hexagonal Sc2B [No. 187] was studied in r²SCAN (remark: the magnetic order is undecided), where its magnetic moment equals 0.33 μB per atom.
triclinic Ba2SmMgN3 [No. 2] was studied in r²SCAN (remark: 4f moments left out), where its magnetic moment equals 0.00 μB per atom.
anti-CdCl2-type Cs2O [R-3m] was studied in SCAN, where its magnetic moment equals 0.00 μB per atom.
Mg4CoNi [F-43m] was studied in r²SCAN, where its magnetic moment equals 0.24 μB per atom.
Within r²SCAN+U, monoclinic K2Fe2VO5(PO4) [No. 12] is found to have a magnetic moment of 0.00 μB per atom.
cubic YMnCo4 [No. 216] was studied in r²SCAN, where its magnetic moment equals 1.68 μB per atom.
Within r²SCAN, rhombohedral thorium monocarbide (ThC) [No. 160] is found to have a magnetic moment of 0.00 μB per atom.
Within r²SCAN+rVV10, rhombohedral InSnBSe5 [No. 160] is found to have a magnetic moment of 0.00 μB per atom.
monoclinic Cs4ON10 [No. 5] was studied in r²SCAN+rVV10, where its magnetic moment equals 0.00 μB per atom.
Within GGA-PBEsol, MgZnAlNbO6 [R3] is found to have a magnetic moment of 0.00 μB per atom.
Within r²SCAN+rVV10, Zr2TiO6 [P2/c] is found to have a magnetic moment of 0.00 μB per atom.
Within r²SCAN+U, monoclinic Cr2TiO6 [No. 4] is found to have a magnetic moment of 0.44 μB per atom.
MgFe2Al2HfV2O12 [P1] was studied in r²SCAN+U, where its magnetic moment equals 0.30 μB per atom.
Within r²SCAN, SrHf2CoP4 [P2/m] is found to have a magnetic moment of 0.00 μB per atom.
Within r²SCAN+rVV10, trigonal PtWSe3 [No. 143] is found to have a magnetic moment of 0.00 μB per atom.
Within HSE, monoclinic SrLaFe3O7 [No. 4] is found to have a magnetic moment of 0.00 μB per atom.